Computed values

## rhombohedral Sb3Te2 (space group R-3m), (11-20)-oriented surface, 10.5 Å film
DFT (LDA) results
remark: doubtful: it includes the strain energy of another functional's geometry
surface energy γ: 0.54 J/m^2

## Ti8Sn (space group I4/mmm), neutral Sn-on-Ti antisite (next to 2 Sn and 10 Ti), 27-atom cell, Sn-rich
PET-OMAD-S (machine-learned potential) results
ΔE_f: -0.64 eV

## MgY2Ag, (110) film, about 10 Å thick, with Cu for the outermost Ag
rev-vdW-DF2 results
work function φ: 3.65 eV

## orthorhombic Y4Pd3Ge (space group Pmm2), H_i^{×}, 32-atom cell, from the pure elements
DFT-HSE06 results
remark: doubtful: it includes the strain energy of another functional's geometry
ΔE_f: -0.56 eV

## rhombohedral NiIn4 (space group R-3m), Zn_In (12-fold site), 1 in 28
DFT-r2SCAN results
N(E) within ~0.4 eV of E_F: 0.427 states/eV per atom

## rhombohedral Ta3Nb4Co6 (space group R-3m)
HISS results
calculated band gap: 0.00 eV

## monoclinic In3Ga2P2As3 (space group Cm), (010)-oriented surface, 6.2 Å film
HISS results
calculated band gap: 1.21 eV

## rhombohedral K5AuP2 (space group R-3m), (11-20)-oriented surface, 11.1 Å film
DFT-r2SCAN results
E_vac − E_CBM: 1.81 eV

## ZnB2C8N8, Vac_C^{×} (site 2 of 2) in a sheet, 19-atom cell
DFT-PBEsol results
total spin magnetic moment of the cell: 2 μ_B

## ScPdCu (space group Cmcm), neutral Pd vacancy, 36-atom cell
DFT-PBEsol results
N(E) within ~0.4 eV of E_F: 0.678 states/eV per atom

## rhombohedral CsIBr2 (space group R-3m)
DFT-r2SCAN results
electron effective mass: 0.87 m0

## zinc-blende ZnSe (space group F-43m)
HISS results
calculated largest gap near E_F: 2.865 eV
calculated occupied-unoccupied gap: 2.865 eV
observed: band gap 2.8 eV (cubic)

## Hf2NiAsP (space group P63/mmc), (10-10) surface, 6.5 Å film
DFT (LDA) results
work function φ: 3.95 eV

## monoclinic Hg7BiO8 (space group Cm), far pair
DFT-r2SCAN results
calculated largest gap near E_F: 1.267 eV
calculated occupied-unoccupied gap: 1.267 eV

## cubic Sc3VIr12 (space group Im-3m)
PET-OMat-S (machine-learned potential) results
transverse acoustic velocity v_T in polycrystalline form: 2.674 km/s
Θ_D (elastic): 359.0 K

## tetragonal Ca4Mg (space group P-42_1c), (001)-oriented surface, 7.7 Å film
DFT-r2SCAN results
mean nearest-neighbour (NN) spacing: 3.386 angstrom
slab thickness between the outermost nuclei: 5.955 angstrom
min. internuclear distance: 3.368 angstrom